Computed values

Ta(NMe2)5 adsorbed on Si(110), with one H on each top Si atom, coverage 0.80 per nm², intact | r2SCAN+rVV10 | closest nonbonded H···H contact between adsorbate and surface 2.31 Å | maximum change in Ta–N bond length upon adsorption 0.016 Å
Zr (space group P63/mmc), interstitial Co | r2SCAN (remark: not checked against measurements) | dissolution energy of Co, referenced to bulk Co 0.93 eV
the reaction CH3N* → CH2N* + H* on Mo/N-terminated β-Mo2N(001) | harmonic transition-state theory on rev-vdW-DF2 (remark: this method missed its lab check on barriers) | lg(k$_{fwd}$/s⁻¹) at 200 °C 8.2 | lg(k$_{fwd}$/s⁻¹) at 300 °C 8.8 | lg(k$_{fwd}$/s⁻¹) at 400 °C 9.3 | log10 of the reverse rate coefficient in s⁻¹ per surface site at 300 °C, for unit coverages of the reacting species 6.7
C (carbon) (space group Fd$\bar{3}$m, #227), 1/2[1$\bar{1}$0](111) slip, shuffle-type slip, both in-plane axes shortened by 2% | PBEsol on r2SCAN geometries (remark: not checked against measurements) | unstable stacking fault energy γ$_{usf}$ with relaxation only normal to the slip plane 9854 mJ/m²
m-hafnium oxide, titanium-on-hafnium substitution (Ti$_{\mathrm{Hf}}$), isotropic average, with 1e20 neutral defects per cm³ | PBEsol (partly with r2SCAN force constants) + T-matrix and Boltzmann transport (remark: the same calculation in r2SCAN missed its lab check; the host's anharmonic force constants fit less well than usual) | κ$_{L}$ at 200 K 19.6 W m⁻¹ K⁻¹ | κ$_{L}$ at 400 K 9.07 W m⁻¹ K⁻¹ | κ$_{L}$ at 600 K 6.12 W m⁻¹ K⁻¹
ZnO (zinc oxide), phosphorus-on-oxygen substitution (P$_{\mathrm{O}}$), charge state -1, free-carrier scattering neglected, directionally averaged | HSE06 (partly with r2SCAN force constants) + T-matrix and Boltzmann transport (remark: the same calculation in r2SCAN missed its lab check on dopants that give free carriers; the defect's scattering is probably a little low; the change in the bonds probably reaches beyond the atoms calculated) | defect concentration at which κ$_{latt}$(300 K) is 10% below its defect-free value 1.8e+19 cm⁻³ | defect concentration at which κ$_{latt}$(300 K) is 50% below its defect-free value 3.2e+20 cm⁻³
the gas-phase dissociative electron attachment e⁻ + IrCp(CO) → Ir(CO)⁻ + Cp | PBE0-D3(BJ)//ωB97X-D3(BJ) (remark: not checked against measurements; a ground state's spin is unsure) | thermochemical threshold E$_{th}$(0 K) 2.02 eV
gaseous AsF4, name: arsenic tetrafluoride | B2GP-PLYP-D3(BJ)//ωB97X-D3(BJ) (remark: not checked against measurements) | vertical ionization potential 11.60 eV | adiabatic ionization energy 9.40 eV | electron affinity (vertical) 3.19 eV | adiabatic electron affinity 4.40 eV | anion vertical detachment energy 5.37 eV
ordered In$_{0.125}$Al$_{0.875}$N (space group Cm, #8), antimony-on-indium substitution (Sb$_{\mathrm{In}}$), alloy with an ordered atomic arrangement | DD-RSH-CAM (remark: a charge may not be stable) | ZPL for capture of a valence-band hole (initial charge state +1) 3.80 eV | reorganization energy for hole capture by the q = +1 defect 1.14 eV | average phonon energy for hole capture in charge state +1 73 meV | lower bound on the Huang–Rhys factor S for hole capture in charge state +1 15.5 | classical barrier for nonradiative hole capture in charge state +1 1.56 eV | peak photon energy emitted if hole capture by the +1 charge state is radiative 2.66 eV
oxygen at the coincidence interface joining Ru(0001) to bcc Ta(110), A = 0.76 nm² per solute, coincidence lattice of 6:5 surface meshes, azimuthal rotation 19.5°, Ta strained by 0.2% and -1.8% | r2SCAN (remark: this method missed its lab check; an idealized interface, with no sites tried inside the Ta; the conductor would break within itself first) | Δ(2γ_int) per solute atom in the Rice-Wang model, solute on the Ta fracture surface (negative = embrittling) -1.64 eV | solute-induced change in work of separation, with the solute on the Ta side after fracture -0.35 J/m²
H2O impurity (one molecule, intact or as two OH) in amorphous 1:1:2 In-Ga-Zn oxide, at a site beside a void where it rests at charge 0 as two hydroxyls, with O bonded to Ga at 1.85 Å, Zn at 2.07 Å, and O bonded to Zn at 2.03 Å, In at 2.19 Å, Zn at 2.44 Å | DD-PBE0 (remark: a learned potential made the glass; not checked against measurements, and a related check on crystals missed; one site in one model) | E(2 OH) − E(intact molecule) -0.49 eV
amorphous InGaZnO4 of low density (4.75 g/cm³), O atom (neighbours Zn at 2.03 Å (which has 5 O), In at 2.04 Å (4 O), In at 2.13 Å (5 O); 2.52 Å from the defect) at an O vacancy (charge +2; the missing O was bonded to 3 In; nearest metals In at 2.2 Å, In at 2.3 Å, In at 2.6 Å, Ga at 3.3 Å and Zn at 3.7 Å) | r2SCAN ΔSCF (remark: not checked against measurements; a learned potential made the glass; includes a lasting rearrangement of the glass; without the cell's charged background, about 0.2 eV higher per unit of positive charge) | oxygen 1s core-level binding energy minus its mean value in the film without defects 0.25 eV
rock salt Al0.75Sc0.25N with Y on 4.17% of the cation sites, stress-free, one quasi-random Al34Sc12Y2N48 cell | r2SCAN+rVV10 | Bader charge of Al (average) 2.52 e | Bader charge of Sc (average) 1.89 e | Bader charge of Y (average) 1.96 e | Bader charge of N (average) -2.34 e
Ge (germanium), substitutional vanadium, q = -1, S = 2/2, without phonon–carrier scattering, n$_{def}$ = 1×10²⁰ cm⁻³ | r2SCAN + T-matrix and Boltzmann transport (remark: this method missed its lab check on dopants that give free carriers; leaves out scattering by the defect's spin or reorientation) | average rate of phonon scattering by defects at 0.5 THz from bond-stiffness changes alone 0.062 ns⁻¹ | average rate of phonon scattering by defects at 1 THz from bond-stiffness changes alone 1.2 ns⁻¹ | average rate of phonon scattering by defects at 1.5 THz from bond-stiffness changes alone 11 ns⁻¹ | average rate of phonon scattering by defects at 2 THz from bond-stiffness changes alone 97 ns⁻¹ | average rate of phonon scattering by defects at 3 THz from bond-stiffness changes alone 57 ns⁻¹ | average rate of phonon scattering by defects at 4 THz from bond-stiffness changes alone 9.0 ns⁻¹
SiC (silicon carbide) (space group P6$_{3}$mc, #186), oxygen occupying the carbon site at a single Shockley fault with (4,2) stacking on the (0001) plane, 6H polytype, Zhdanov notation read towards the Si face, charge state 0 | r2SCAN (remark: not checked against measurements; a lower structure may be missing) | segregation energy at the site closest to the fault plane (negative = bound) -0.022 eV | segregation energy at the lowest-energy site near the fault (negative = bound) -0.230 eV
decomposition of adsorbed Rh(acac)2 to adsorbed Rh(acac) and adsorbed acetylacetonate on Rh(111), acac: acetylacetonate | r2SCAN+rVV10//rev-vdW-DF2 (remark: the same calculation in rev-vdW-DF2 missed its lab check; DFT didn't follow the whole path; the slab's lower magnetic state isn't used) | activation energy (E$_{a}$) relative to the adsorbed reactant state 1.29 eV
low quartz (silica), nitrogen–carbon defect pair (N$_{\mathrm{O}}$–C$_{\mathrm{O}}$), charge 0, spin 1/2, about C1 symmetry, nucleus: N with 1 C at 1.45 Å and 2 Si at 1.75 to 1.76 Å, part of the defect, 1.45 Å from the atom with the most spin | HSE06 | ¹⁴N Fermi contact hyperfine constant 4.95 MHz | ¹⁴N anisotropic hyperfine constant b (A∥ = a + 2b) 9.58 MHz | ¹⁴N quadrupole coupling constant e²qQ/h 3.03 MHz | EFG asymmetry parameter η 0.85 | spin density integrated over the atom's Voronoi cell 0.174 electrons | local s-channel spin population (PAW-sphere projection) 0.004 electrons
TiAl3 (space group I4/mmm), B trapped at a vacancy of Al, the lowest of the inequivalent Al sites, B next to 4 Ti and 8 Al | r2SCAN | minimum B-Ti distance 2.48 Å | minimum B-Al distance 2.87 Å | B offset from the closest perfect-lattice Al position (a vacancy) 0.00 Å
adsorbate-free β-Si$_{3}$N$_{4}$(0001), P atom (in PH2; bonded to 2 H, and to Si of the surface) of reacted PH3 (split into PH2 (on Si) and H (on N)), at a coverage of 0.67/nm² | r2SCAN on r2SCAN+rVV10 geometries (remark: the surface is metastable, as it has a lower form; other products may be lower) | initial-state Bader charge of P (no core hole) 0.38 e | Bader charge on P in the core-hole state, including the charge of the hole -0.18 e | ΔN$_{Bader}$ of the adsorbate (core-hole state minus ground state, overestimates charge transfer) 0.35
gas-phase dissociation Mg(OH)(OMe)⁺ → Mg(OMe) + OH⁺ | ωB97M-V//ωB97X-D3(BJ) (remark: not checked against measurements) | energy of dissociation at 0 K 8.44 eV
amorphous TiO2 with 4.1 OH per nm², reaction O-H* + MoO2Cl2 → O-MoO2Cl* + HCl at a full inhibitor layer of aniline (bound by aniline + OH* → C6H6N* + H2O; 2.7 per nm²), 1.46 nm² cell, gas at 10 Pa | transition-state theory on r2SCAN+rVV10 (remark: not checked against measurements; one patch of a glass that a learned potential made; with estimated vibrations) | log10 of the rate coefficient for desorption of the gaseous product in s⁻¹ at 400 °C 11.7 | lg of the reactive collision probability at the surface at 400 °C 0.0
α-alumina (space group R$\bar{3}$c, #167), interstitial copper (Cu$_{\mathrm{i}}$) diffusion, path: the lowest for long-range travel within one plane, charge +1 | PBEsol (remark: not checked against measurements) | diffusion barrier 1.75 eV | volume of migration, defined as +∂E$_{m}$/∂p 3.9 Å³ | rate of change of the diffusion barrier with equibiaxial tensile strain in the (001) plane -107 meV/% | smallest signed change in migration barrier per unit tensile strain over all orientations, uniaxial stress along [100] -75 meV/% | (∂E$_{m}$/∂ε)_max over orientations, uniaxial stress along [100], tension positive 12 meV/%
gaseous MgI2 | PBE0-D3(BJ) | d(Mg-I), centre to ligand 2.528 Å | central Mg atomic charge from intrinsic atomic orbitals 1.43 e | atoms-in-molecules (AIM) charge of the central Mg atom 1.60 e
clean (001) surface of C54-TiSi$_{2}$, H2 adsorbed, surface cell area 1.57 nm², p = 10 Pa | transition-state theory on optB88-vdW//r2SCAN+rVV10 (remark: not checked against measurements; the slab has a lower form) | log10(equilibrium coverage) of the molecularly adsorbed species at 250 °C, as a fraction of sites and with reactions neglected -6.9